crystal, symmetry, system, functional, θ_CW (fit to energies of magnetic configurations) [K], magnon bandwidth from energy mapping [meV], spin-wave velocity v_sw from exchange constants fitted to different magnetic orders [km/s]
NaFeO2, "I-42d, no. 122", transition: Néel, r2SCAN+U fit to orders, -1172, 118, 37.1